r2SCAN+SOC gives Sb-site Te (site 3 of 4) in GaAl$_{4}$AsSb$_{4}$ [R3m, No. 160] (1 in 28) (remark: doubtful: it includes the strain energy of another functional's geometry) a substitution energy of -0.02 eV.
r2SCAN predicts that Si-site Ga in Pd$_{2}$Si [Fm$\bar{3}$m, No. 225] (1 in 8) has a substitution energy of 0.06 eV.
r2SCAN predicts that Si-site In (site 3 of 3) in Nb$_{5}$Si$_{3}$ [Fmmm, No. 69] (1 in 12) has a substitution energy of 3.04 eV.
PBEsol gives N-site O in InAl$_{2}$NAs$_{2}$ [Cm, No. 8] (1 in 6) a substitution energy of -2.72 eV.
PBEsol gives Ru-site Co in La$_{3}$Ru [Pnma, No. 62] (1 in 8) a substitution energy of 0.43 eV.
BEEF-vdW gives Ti-site Li in TiAl$_{2}$ [I4$_{1}$/amd, No. 141] (1 in 8) a substitution energy of 1.14 eV.
r2SCAN predicts that Ga-site Si in GaAlAs$_{2}$ [P$\bar{3}$m1, No. 164] (1 in 9) has a substitution energy of 0.57 eV.
r2SCAN+rVV10 predicts that H substituting for O (1-fold site) in tetragonal PbTiO3 [P4mm] (1 in 18) has a substitution energy of 4.73 eV.
SOGGA predicts that Cu substituting for Fe in Yb2FeS4 [I41/amd] (1 in 4) (remark: doubtful: it includes the strain energy of another functional's geometry) has a substitution energy of -0.65 eV.
PBEsol predicts that Li substituting for Ag in AgInGa2 [P4/mmm] (1 in 8) (remark: doubtful) has a substitution energy of -0.52 eV.
HSE06 predicts that Si-site Ga (3-fold site) in LaPtSi$_{2}$ [C2/c, No. 15] (1 in 16) (remark: doubtful: it includes the strain energy of another functional's geometry) has a substitution energy of 0.16 eV.
r2SCAN gives Ti-site Mo in antiferrodistortive SrTiO$_{3}$ (1 in 8) a substitution energy of 4.18 eV.
SevenNet-l3i5 (machine-learned potential) gives Sn substituting for Ta in TaNbNi2Al4 [Cm] (1 in 4) a substitution energy of 1.33 eV.
HSE06 predicts that Cd-site Ga (site 2 of 5) in Cd$_{7}$ZnS$_{8}$ [Amm2, No. 38] (1 in 14) (remark: doubtful: it includes the strain energy of another functional's geometry) has a substitution energy of 1.14 eV.
TPSS predicts that Te-site P (next to 1 Cd and 3 Zn) in Cd$_{3}$HgZn$_{2}$Te$_{6}$ [Pm, No. 6] (1 in 12) (remark: doubtful: it includes the strain energy of another functional's geometry) has a substitution energy of 1.35 eV.
HSE06 gives Cu-site Mn in Cu$_{2}$CdGeS$_{3}$Te [Cm, No. 8] (1 in 8) (remark: doubtful: it includes the strain energy of another functional's geometry) a substitution energy of 0.11 eV.
r2SCAN gives Br substituting for S (5-fold site) in CsLiMgS2 [C2/m] (1 in 12) (remark: doubtful) a substitution energy of 2.02 eV.
HSE06 gives Al substituting for Ge in CdGePAs [C2] (1 in 10) (remark: doubtful) a substitution energy of -0.18 eV.
r2SCAN predicts that an I dopant on a Se site in Mo₂SSeTe₂ [P1, #1] (substitution level 1/6) (remark: doubtful: it includes the strain energy of another functional's geometry) has a substitution energy of 1.78 eV.
MACE-MPA-0 (machine-learned potential) predicts that Bi-site vanadium in rhombohedral Bi$_{2}$Se$_{3}$ (1 in 14) (remark: doubtful: it includes the strain energy of another functional's geometry) has a substitution energy of -0.03 eV.
HSE06+D3(BJ) predicts that Bi-site Si (site 2 of 3) in Bi$_{3}$InSe$_{6}$ [Cm, No. 8] (1 in 9) (remark: doubtful: it includes the strain energy of another functional's geometry) has a substitution energy of 0.98 eV.
r2SCAN gives Sc-site Hf in ScZrRuIr [F$\bar{4}$3m, No. 216] (1 in 8) a substitution energy of 0.23 eV.
r2SCAN predicts that Ga-site Li (site 1 of 5) in ZnIn$_{4}$Ga$_{5}$ [P1, No. 1] (1 in 15) has a substitution energy of -0.64 eV.
PBEsol gives Pt-site Pd in Zr$_{4}$PtGa$_{3}$ [Pmm2, No. 25] (1 in 4) a substitution energy of 0.89 eV.